Calculated properties

[r2SCAN meta-GGA] tetragonal Ba3Mn2S7 (barium manganese sulfide) [I4/mmm, no. 139]: shear modulus = 23.4 GPa, Young's modulus = 61.5 GPa, Poisson ratio = 0.31, density = 4.36 g/cm³, hydrostatic bulk modulus = 55.3 GPa, universal anisotropy index = 0.24
[r2SCAN meta-GGA] Y4Ga12Sn [Im-3m]: interband ε2 (3 eV) = 16, interband ε2 (5 eV) = 6.9
[r2SCAN+U] monoclinic CaVF5 (calcium vanadium fluoride) [P21/c, no. 14]: elastic constant (C11) = 64.7 GPa, elastic constant (C12) = 56.3 GPa, elastic constant (C13) = 33.0 GPa, elastic constant (C22) = 105 GPa, elastic constant (C23) = 35.0 GPa, elastic constant (C33) = 106 GPa
[r2SCAN meta-GGA] tetragonal intermetallic Sc2IrGa5 [I4/mmm, no. 139]: electrons per atom (filled shells, Sc 3d) = 2.1, band centre from the Fermi level (filled shells, Sc 3d) = -2.41 eV, electrons per atom (filled shells, Ir 5d) = 8.1, band centre from the Fermi level (filled shells, Ir 5d) = -2.68 eV, electrons per atom (filled shells, Ga 4s) = 1.1, band centre from the Fermi level (filled shells, Ga 4s) = -6.68 eV
[r2SCAN+rVV10] monoclinic Ti(SO4)2·2H2O [P21/c, no. 14]: electrons per atom (filled shells, O 2p) = 4.9, band centre from the valence band top (filled shells, O 2p) = -3.08 eV
[r2SCAN meta-GGA] tetragonal NbPd6Sb (niobium palladium antimonide) [P4/mmm, no. 123]: shear modulus = 58.4 GPa, Young's modulus = 158 GPa, Poisson ratio = 0.35, density = 11.2 g/cm³, hydrostatic bulk modulus = 176 GPa, universal anisotropy index = 0.31
[r2SCAN meta-GGA] GeSiO4 [I-4]: electrons per atom (filled shells, Ge 4s) = 0.5, band centre from the valence band top (filled shells, Ge 4s) = -7.59 eV, electrons per atom (filled shells, Ge 4p) = 1.0, band centre from the valence band top (filled shells, Ge 4p) = -4.05 eV, electrons per atom (filled shells, Si 3p) = 0.9, band centre from the valence band top (filled shells, Si 3p) = -3.63 eV
[r2SCAN+rVV10] Y6As5Te [C2/m]: unscreened plasma energy of free electrons = 3.27 eV, lowest plasmon = 0.97 eV, width of clear window above plasmon = 0.50 eV, sunlight absorbed by an opaque piece = 64 %, daylight through a 10 nm film = 40 %, width of hyperbolic range = 0.00 eV
[r2SCAN meta-GGA] triclinic intermetallic Ti4Ta2Nb2W [P-1, no. 2]: mean Bader basin volume (Ti) = 12.3 Å³, mean Bader basin volume (Ta) = 20.7 Å³, mean Bader basin volume (Nb) = 20.7 Å³, mean Bader basin volume (W) = 24.2 Å³
[r2SCAN+U] orthorhombic LaCrO3 (lanthanum chromium oxide) [Imma, no. 74]: distance to the next valence band of its spin = 0.00 eV
[r2SCAN+U+rVV10] TlCaMoCl6 [P-31c]: electron mass (in the ab plane) = 4.2 m_e, electron mass (along c) = 5.4 m_e
[HSE06 hybrid DFT] tetragonal Tl2WOF5 [I4mm, no. 107]: calculated least direct gap = 2.98 eV
[r2SCAN meta-GGA] monoclinic Y2Ir2Si (yttrium iridium silicide) [C2/c, no. 15]: absorption of a small sphere in water (400 to 700 nm) = 15 μm²/μm³, absorption of a small sphere in water (700 to 1350 nm) = 5.9 μm²/μm³
[r2SCAN+U+rVV10] Tl3Co2Br8 [P-1]: field gradient Vzz (Co) = -1.52 ×10²¹ V/m², field gradient's asymmetry (Co) = 0.77, quadrupole coupling size (Co) = 15.4 MHz, highest NQR line (Co) = 3.10 MHz
[r2SCAN meta-GGA] trigonal YBiRuO6 (yttrium bismuth ruthenium oxide) [P-31c, no. 163]: Curie temperature = 188 K, mean field temperature = 221 K, Curie Weiss temperature = 221 K, magnon bandwidth = 76 meV
[r2SCAN+rVV10] monoclinic Ba4WN4Cl2 [P21/m, no. 11]: electrons per atom (filled shells, Ba 5p) = 6.0, band centre from the valence band top (filled shells, Ba 5p) = -12.15 eV, electrons per atom (filled shells, W 5d) = 3.9, band centre from the valence band top (filled shells, W 5d) = -2.87 eV, electrons per atom (filled shells, N 2p) = 4.4, band centre from the valence band top (filled shells, N 2p) = -1.50 eV